First-principles data

At the hybrid DFT (HSE06) level, Ru substituting for Cu in Cu3Sn (space group P63/mmc) (1 in 18) (remark: doubtful) shows a substitution energy of 0.45 eV.